Simulation summary

HISS gives the F6 Ge1 Sr1 (1 1 0) surface (space group Fm-3m) (t_film = 11.9 Å) an ionisation energy of 10.69 eV.
hybrid DFT (HSE06) gives V(Bi) (q = 0) in Bi2 Cl2 Mg1 Mn1 S4 (space group C2/m) (30-atom cell, μ_i = μ_i(pure element)) (remark: not the ground state; doubtful: it includes the strain energy of another functional's geometry) a ΔE_f of 3.89 eV.
SOGGA gives a (10-10)-cut slab of Cl3 Co1 K1 (thickness t ≈ 12 Å (ordered-cell indices)) a work function of 4.59 eV.
DFT (r2SCAN) predicts that Ta(W) in Co5 W1 (space group P-62m) (1 out of 6) (remark: doubtful) has a substitution energy of -0.59 eV.
DFT (PBEsol) gives a neutral Ge-on-Li antisite in LiZrCoGe (space group F-43m) (32-atom cell) (remark: doubtful) a cell spin magnetic moment of 0.302 μ_B and a largest local magnetic moment (spin contribution) of 0.040 μ_B.
MS-PBEl gives Se(S) in NiAs-type TiS (doped with 4.17% selenium) a DOS within ~0.4 eV of E_F of 0.581 states/eV per atom.
DFT (r2SCAN) gives the As1 O6 Pb1 V1 (11-20) surface (space group P312) (t_film = 10.0 Å) a CBM depth below vacuum of 5.49 eV.
TM predicts that Mn1 Pt1 Se4 (space group C2/m) (remark: not the ground state; doubtful: it includes the strain energy of another functional's geometry) has a formation enthalpy of -0.42 eV atom⁻¹.
r2SCAN+D3(BJ) predicts that V(As) (q = 0) (site 1 of 2) in As2 Nb5 P4 Ta1 (space group Cm) (36-atom supercell) has a DOS within ~0.4 eV of E_F of 0.320 states/eV per atom.
hybrid DFT (HSE06) gives Mg substituting for Li in Na2Li2RuO4 (space group C2/m) (1 in 6) (remark: not the ground state; doubtful) a calculated widest band gap in the vicinity of the Fermi level of 0.699 eV.
DFT (PBEsol) predicts that Au(Be) (site 1 of 2) in Be2 P4 Si1 Sn1 (space group I-4) (1 out of 10) (remark: doubtful: the moment doesn't fit the electron count, so bands are partly filled on this k-mesh) has a calculated widest band gap in the vicinity of the Fermi level of 0.394 eV and a calculated HOMO-LUMO gap of 0.000 eV.
MACE-MPA-0 (machine-learned potential) predicts that V(Fe) (q = 0) (9-fold site) in Ce2 Co5 Fe12 (space group R-3m) (38-atom cell, μ_i = μ_i(pure element)) has a ΔE_f of 1.53 eV.
hybrid DFT (HSE06) gives the Au1 In8 Pd6 (0001) surface (space group R-3) (t_film = 11.0 Å) (remark: doubtful) a DOS within ~0.2 eV of E_F of 0.292 states/eV per atom.
DFT (r2SCAN) predicts that the Nb1 Si6 Ta1 W1 (1 0 0) surface (space group Fmm2) (t_film = 9.2 Å) has a surface energy of 2.16 J/m2.
DFT (PBEsol) gives the Ge1 Se1 (0 1 0) surface (space group Imm2) (t_film = 15.8 Å) a surface energy of 0.25 J/m2.
HISS predicts that the In1 Mg1 Sc1 Zn1 (1 1 0) surface (space group F-43m) (t_film = 21.6 Å) (remark: doubtful: it includes the strain energy of another functional's geometry) has a surface energy of 0.92 J/m2.
r2SCAN+SOC gives the (11-20) surface of Pd3AuSn6 (space group R-3m) (4.4 Å film) a DOS within ~0.2 eV of E_F of 0.493 states/eV per atom.
hybrid DFT (HSE06) gives V(Bi) (q = 0) in Au1 Bi2 Ni1 (space group P-3m1) (36-atom cell, μ_i = μ_i(pure element)) (remark: doubtful: it includes the strain energy of another functional's geometry) a ΔE_f of 1.54 eV.
r2SCAN+D3(BJ) gives CuN₃C₃H₄Cl (space group P-1) a calculated widest band gap in the vicinity of the Fermi level of 2.442 eV and a calculated HOMO-LUMO gap of 2.442 eV.
hybrid DFT (HSE06) predicts that the Fe1 Pt2 Ta1 (1 0 0) surface (space group I4/mmm) (t_film = 3.8 Å) has a DOS within ~0.2 eV of E_F of 0.576 states/eV per atom and a largest local magnetic moment (spin contribution) of 3.292 μ_B.
DFT (PBEsol) predicts that Ni substituting for Pt in RuPtAl2 (space group P4/mmm) (1 in 8) has a substitution energy of 0.81 eV.
TM gives a (110) film of HfAgCuIn (about 14 Å thick, with Au for the outermost Ag) a work function of 4.48 eV.
PET-OMat-S (machine-learned potential) gives V(Ru) (q = 0) in Al1 Mo5 Pt1 Ru1 (space group Pmm2) (32-atom cell, μ_i = μ_i(pure element)) a ΔE_f of 2.50 eV.
MACE-MPA-0 (machine-learned potential) gives Al1 In3 N4 (space group R-3m) a volume per atom of 11.8 Å^3/atom.